## 4H-SiC [P6_3mc], vanadium dopant on a Si site adjacent to F in an interstitial position, 4H polytype, charge -1, spin 1/2, on the hexagonal site of Si, about Cs symmetry, nucleus: Si with 1 F at 1.88 Å and 4 C at 1.91 to 1.94 Å, 3.08 Å from the atom with the most spin, mean of 2 alike
HSE06 results
remark: a mean over unlike nuclei or directions; the isotropic part lacks core polarization
isotropic HFCC of ²⁹Si: -24.3 MHz
anisotropic HF interaction constant b for ²⁹Si (defined by A∥ = a + 2b): -1.84 MHz

## diamond cubic Si [Fd-3m], Au on Si's site next to Bi on Si's site, charge -1, spin 1/2, about C1 symmetry, nucleus: Si with 4 Si at 2.32 to 2.36 Å, 6.08 Å from the atom with the most spin
PBEsol on HSE06 geometries results
remark: the isotropic part lacks core polarization
isotropic HFCC of ²⁹Si: -22.0 MHz
anisotropic HF interaction constant b for ²⁹Si (defined by A∥ = a + 2b): -2.48 MHz